crystal & symmetry & system & method & remark & result \\
\hline
ordered Mg0.25Hg0.75S & No. 121 & - & r2SCAN & without LO-TO splitting & top optical phonon 337 cm-1 \\
ordered TaW0.5Mo0.5 & No. 216 & - & PBEsol & - & volume 16.4 Å³/atom \\
Li2RaGeSe4 & No. 121 & -1.6% isotropic strain within the (001) plane & PET-MAD-S 1.6 (machine-learned potential) & - & volume 27.1 Å³/atom \\
ordered Mg0.5Hg0.5Te & No. 156 & - & r2SCAN & - & hole mass (harmonic mean over directions) 0.183 m_e \\